First-principles data

At the HISS level, C2GeInMo4 (space group #187) shows a density of states N(E) averaged over approximately EF ± 0.2 eV of 0.433 states/eV per atom.